Computed values

## reaction MoCp(NO)* → Mo(Cp)* + NO* on Mo(110)
harmonic transition-state theory on rev-vdW-DF2 results
remark: this method missed its lab check on barriers; only an estimate, as no saddle converged
log10 k_fwd (s⁻¹) at 200 °C: 2.6
log10 k_fwd (s⁻¹) at 300 °C: 4.5
log10 k_fwd (s⁻¹) at 400 °C: 5.8
log₁₀(k_−1/s⁻¹), reverse step, per site with θ = 1 for each reacting adsorbate, T = 300 °C: 5.5

## loss of one H atom from adsorbed SiHF to the surface, forming SiF* and H*, on Si-terminated MoSi2(112) in the tetragonal phase
harmonic transition-state theory on r2SCAN+rVV10//rev-vdW-DF2 results
remark: the same calculation in rev-vdW-DF2 missed its lab check on barriers; the surface itself rearranges
log10 k_fwd (s⁻¹) at 200 °C: 5.7
log10 k_fwd (s⁻¹) at 300 °C: 6.9
log10 k_fwd (s⁻¹) at 400 °C: 7.7
log₁₀(k_−1/s⁻¹), reverse step, per site with θ = 1 for each reacting adsorbate, T = 300 °C: 5.6

## non-crystalline In–Ga–Zn oxide with [In]:[Ga]:[Zn] = 2:1:2, Zn atom (bonded to 4 O; 3.61 Å from the defect) at interstitial H (charge -1; as H on metal; nearest metals In at 1.8 Å, In at 2.0 Å, In at 3.0 Å, Ga at 3.0 Å and Zn at 3.2 Å)
DFT (r2SCAN) results
remark: such values missed their lab check; a learned potential made the glass; usually not the lowest form at this charge
C_Q(⁶⁷Zn): -14.3 MHz
quadrupolar asymmetry: 0.22

## pristine p(2×2)-reconstructed Si(100) with buckled dimers, C atom (bonded to H and 2 C, and to Si of the surface) of intact adsorbed RuCp2, surface coverage 0.85 nm⁻²
r2SCAN ΔSCF on r2SCAN+rVV10 geometries results
remark: its lab check passed, but had no case like this; partly dissociated, with a bond stretched by over 18%
C 1s core ionization energy (relative to the vacuum level of the surface with no adsorbate, calibrated using one experimental peak): 289.20 eV